First-principles data

[DFT (r2SCAN)] diplatinum silicide (Pt2Si) [I4/mmm, no. 139]: average Bader volume of Pt = 19.3 Å³, average Bader volume of Si = 7.7 Å³
[DFT (r2SCAN)] SrNiCuIn [R3m, no. 160]: shear modulus = 24.8 GPa, Young modulus = 65.0 GPa, Poisson ratio (ν) = 0.31, density = 6.02 g/cm³, bulk modulus under hydrostatic loading = 53.4 GPa, elastic anisotropy index Aᵁ = 1.7
[r2SCAN+rVV10] RaLuCuSe3 [Cmcm]: principal EFG component Vzz at the Ra site = 8.35 ×10²¹ V/m², η of the EFG at Ra = 0.65, principal EFG component Vzz at the Lu site = 3.19 ×10²¹ V/m², η of the EFG at Lu = 0.45, Lu quadrupolar coupling constant CQ (absolute value) = 270 MHz, max. NQR freq. (Lu) = 56.6 MHz
[r2SCAN+U] K3LiNiO4 [C2/c]: me* = 4.00 m0
[DFT (r2SCAN)] Ti6NiTe2 [P-62m, no. 189]: stiffness coefficient c11 = 227 GPa, stiffness coefficient c12 = 98.6 GPa, stiffness coefficient c13 = 77.5 GPa, stiffness coefficient c33 = 202 GPa, stiffness coefficient c44 = 73.5 GPa
[r2SCAN+SOC] PbFCl-type calcium bromide fluoride: r2SCAN+SOC band gap = 5.63 eV
[r2SCAN+rVV10] La2GeSe [P4/mmm, no. 123]: unscreened free-electron (Drude) plasma energy = 2.30 eV, lowest bare plasma energy over all polarisations = 2.16 eV, lowest-energy plasmon = 12.29 eV, solar energy absorption of an opaque layer = 60 %, visible transmittance T_vis at a film thickness of 10 nm = 48 %, spectral width of the hyperbolic regime = 0.00 eV
[r2SCAN+rVV10 shifted to the HSE06 gap] AuGeF6 [P-1, no. 2]: n(0) = 1.61, ε∞ = 2.60, real refractive index (589 nm) = 1.64, double refraction at long wavelengths = 0.113, optical anisotropy Δn (589 nm) = 0.127, νd = 31
[hybrid DFT (HSE06)] Rb3YNb2O8 [P-3m1]: calculated Eg = 5.94 eV
[DFT (r2SCAN)] PdPtCuAl [F-43m, no. 216]: Bader partial charge averaged over Pd sites = -0.77 e, Bader partial charge averaged over Pt sites = -1.57 e, Bader partial charge averaged over Cu sites = 0.28 e, Bader partial charge averaged over Al sites = 2.06 e
[DFT (r2SCAN)] K2TiSi3O9·H2O [P212121, no. 19]: principal EFG component Vzz at the Ti site = -1.19 ×10²¹ V/m², η of the EFG at Ti = 0.80, Ti quadrupolar coupling constant CQ (absolute value) = 7.11 MHz, max. NQR freq. (Ti) = 1.42 MHz
[DFT (r2SCAN)] V3WRu2 [P4/mmm]: ωp = 4.00 eV, root mean square (RMS) electron velocity on the Fermi surface = 3.42 ×10⁵ m/s, ρ·λ = 12.0 ×10⁻¹⁶ Ω m², smallest principal plasma frequency = 3.47 eV, maximum plasma energy ħω_p = 4.24 eV, ρ0λ along the best axis = 10.5 ×10⁻¹⁶ Ω m²
[hybrid DFT (HSE06)] Nb3WSe2S6 [Imm2]: largest absolute integrated magnetization in any Nb atomic sphere = 0.51 μ_B
[DFT (r2SCAN)] Pd2PtSn [P4/mmm]: formation energy per atom = -0.48 eV atom⁻¹
[DFT (r2SCAN)] HfNiBC [P4/nmm, no. 129]: spectral width of the hyperbolic regime = 0.00 eV, mean ε2 over 800–2500 nm (interband only, no Drude term) = 21
[DFT (r2SCAN)] ordered BaZn2Sn0.5Ge1.5 [P-4m2, no. 115]: real dielectric function ε1(633 nm) = 9.0, ε2 at 633 nm = 20